Simulation summary

r²SCAN run on Bi2SnCd (110) surface in I-42d, slab thickness = 9.5 Å finished: CBM depth below vacuum = 4.19 eV
LDA run on HgZn2S3 in P3m1, (11-20) surface, 3.9 Å film finished: CBM depth below vacuum = 3.51 eV
r²SCAN run on Cs2Cu2SSe in Amm2, (010) surface, 5.4 Å film finished: CBM depth below vacuum = 0.53 eV
PBEsol run on CdMg4Te5 (11-20) surface in R3m, slab thickness = 4.6 Å finished: CBM depth below vacuum = 3.18 eV
HSE06 run on Cd2ZnSeTe2 in Cmc21, (100) surface, 6.6 Å film finished: CBM depth below vacuum = 3.55 eV
HISS run on RhSbS3 in P2_1/m, ultrathin sheet, 2 ML finished: CBM depth below vacuum = 4.49 eV
sX-LDA run on HgCdS2, (100) thin film, ~10 Å slab cut parallel to {110} of the cubic parent structure, with Se occupying the outermost S sites finished: CBM depth below vacuum = 4.70 eV
HISS run on AuAgK2S2 (010) surface in C2/m, slab thickness = 12.6 Å finished: CBM depth below vacuum = 2.09 eV
SCAN+rVV10 run on α-cristobalite GeO2 (101) surface in P4_12_12, slab thickness = 4.1 Å finished: CBM depth below vacuum = 4.56 eV
LDA run on InS in R-3m, ultrathin sheet, 3 ML finished: CBM depth below vacuum = 5.14 eV
PBEsol run on Al2Ga3P4Sb (010) surface in Imm2, slab thickness = 7.9 Å finished: CBM depth below vacuum = 4.30 eV
HISS run on ZrBrCl, ultrathin sheet (remark: doubtful) finished: CBM depth below vacuum = 2.81 eV